Simulation summary

- Ca<sub>2</sub>InSbN (P4/mmm, #123): DFT-r2SCAN R(450 nm) 56 %, R(550 nm) 49 %, R(633 nm) 41 %, R(650 nm) 39 %
- Pd<sub>5</sub>AgP (P4/mmm, #123): DFT-r2SCAN R(450 nm) 51 %, R(550 nm) 55 %, R(633 nm) 57 %, R(650 nm) 58 %
- IrRhLaGe2 (No. 129): DFT-r2SCAN R(450 nm) 42 %, R(550 nm) 48 %, R(633 nm) 51 %, R(650 nm) 53 %
- Mg<sub>2</sub>GaAl<sub>9</sub> (P4/mmm, #123): DFT-r2SCAN R(450 nm) 90 %, R(550 nm) 89 %, R(633 nm) 87 %, R(650 nm) 85 %
- TiCu<sub>4</sub>ZnAl<sub>2</sub> (I4<sub>1</sub>/amd, #141): DFT-r2SCAN R(450 nm) 56 %, R(550 nm) 54 %, R(633 nm) 56 %, R(650 nm) 56 %
- YAuZn<sub>3</sub> (P2<sub>1</sub>/m, #11): DFT-r2SCAN R(450 nm) 60 %, R(550 nm) 65 %, R(633 nm) 65 %, R(650 nm) 66 %
- Cu<sub>4</sub>Au<sub>3</sub>Ga<sub>2</sub> (C2/m, #12): DFT-r2SCAN R(450 nm) 54 %, R(550 nm) 63 %, R(633 nm) 74 %, R(650 nm) 75 %
- Mg3In2Ga2 (C2/m): DFT-r2SCAN R(450 nm) 85 %, R(550 nm) 84 %, R(633 nm) 83 %, R(650 nm) 84 %
- SrAl<sub>2</sub> (P4/nmm, #129): DFT-r2SCAN R(450 nm) 59 %, R(550 nm) 64 %, R(633 nm) 62 %, R(650 nm) 61 %
- Rh4IrPt3 (C2/m): DFT-r2SCAN R(450 nm) 76 %, R(550 nm) 79 %, R(633 nm) 81 %, R(650 nm) 81 %
- La<sub>2</sub>NiPd (P2<sub>1</sub>/m, #11): DFT-r2SCAN R(450 nm) 51 %, R(550 nm) 54 %, R(633 nm) 56 %, R(650 nm) 56 %
- NiTiTe<sub>2</sub> (Cmce, #64): r2SCAN+rVV10 R(450 nm) 43 %, R(550 nm) 43 %, R(633 nm) 42 %, R(650 nm) 42 %
- Cu<sub>4</sub>Si (Imma, #74): DFT-r2SCAN R(450 nm) 48 %, R(550 nm) 58 %, R(633 nm) 61 %, R(650 nm) 62 %
- MgInGa<sub>14</sub> (Amm2, #38): DFT-r2SCAN R(450 nm) 89 %, R(550 nm) 88 %, R(633 nm) 88 %, R(650 nm) 88 %
- Ti<sub>3</sub>Ta (Cmcm, #63): DFT-r2SCAN R(450 nm) 54 %, R(550 nm) 58 %, R(633 nm) 57 %, R(650 nm) 57 %
- LaSn5 (Immm): DFT-r2SCAN R(450 nm) 69 %, R(550 nm) 67 %, R(633 nm) 71 %, R(650 nm) 71 %
- Ca2Ga3Al (Fmmm): DFT-r2SCAN R(450 nm) 38 %, R(550 nm) 49 %, R(633 nm) 57 %, R(650 nm) 56 %
- Ca2CuSi (R3m): r2SCAN+rVV10 R(450 nm) 42 %, R(550 nm) 49 %, R(633 nm) 44 %, R(650 nm) 45 %
- LaYRh<sub>4</sub>Si<sub>4</sub> (P4/mmm, #123): DFT-r2SCAN R(450 nm) 42 %, R(550 nm) 49 %, R(633 nm) 52 %, R(650 nm) 53 %
- TaRhAu (Imm2): DFT-r2SCAN R(450 nm) 54 %, R(550 nm) 52 %, R(633 nm) 46 %, R(650 nm) 45 %
- MgRh<sub>5</sub>Al<sub>4</sub> (P4/mmm, #123): DFT-r2SCAN R(450 nm) 48 %, R(550 nm) 50 %, R(633 nm) 53 %, R(650 nm) 53 %
- NiGeSe (Pca21): DFT-r2SCAN R(450 nm) 54 %, R(550 nm) 58 %, R(633 nm) 58 %, R(650 nm) 58 %
- AgCuHgSnS4 (I-4): DFT-r2SCAN R(450 nm) 24 %, R(550 nm) 24 %, R(633 nm) 26 %, R(650 nm) 27 %
- La<sub>8</sub>PtZn<sub>2</sub> (C2/m, #12): DFT-r2SCAN R(450 nm) 65 %, R(550 nm) 68 %, R(633 nm) 67 %, R(650 nm) 67 %
- ScIn<sub>2</sub>Ga (P4/mmm, #123): DFT-r2SCAN R(450 nm) 63 %, R(550 nm) 70 %, R(633 nm) 72 %, R(650 nm) 71 %
- La3MgAg2 (P4/mmm): DFT-r2SCAN R(450 nm) 47 %, R(550 nm) 54 %, R(633 nm) 56 %, R(650 nm) 57 %
- La<sub>2</sub>CuAl<sub>3</sub> (Fmmm, #69): DFT-r2SCAN R(450 nm) 50 %, R(550 nm) 49 %, R(633 nm) 49 %, R(650 nm) 49 %
- Sc<sub>2</sub>MgAg<sub>2</sub> (P4/mbm, #127): DFT-r2SCAN R(450 nm) 55 %, R(550 nm) 58 %, R(633 nm) 60 %, R(650 nm) 60 %
- TiTa<sub>6</sub>Nb<sub>5</sub> (Immm, #71): DFT-r2SCAN R(450 nm) 48 %, R(550 nm) 44 %, R(633 nm) 53 %, R(650 nm) 57 %
- Pd<sub>14</sub>InSb (P4/mmm, #123): DFT-r2SCAN R(450 nm) 58 %, R(550 nm) 61 %, R(633 nm) 67 %, R(650 nm) 67 %
- AgTa<sub>4</sub>S<sub>8</sub> (P6<sub>3</sub>/mmc, #194): DFT-r2SCAN R(450 nm) 29 %, R(550 nm) 25 %, R(633 nm) 23 %, R(650 nm) 22 %
- Sc<sub>4</sub>RhPd<sub>5</sub> (C2/m, #12): DFT-r2SCAN R(450 nm) 44 %, R(550 nm) 48 %, R(633 nm) 51 %, R(650 nm) 52 %